DFT results

amorphous HfO2 with 6.7 F per nm², reaction F* + HfCl4 → Cl* + HfFCl3, 1.19 nm² cell, gas at 10 Pa | transition-state theory on HSE06-D3(BJ)//r2SCAN+rVV10 (remark: not checked against measurements; one patch of a glass that a learned potential made; the slab has a lower form) | Arrhenius activation energy of the gaseous product's desorption step, 250 °C 1.83 eV | log10 of the desorption rate constant of the gaseous product in s⁻¹ at 250 °C 0.6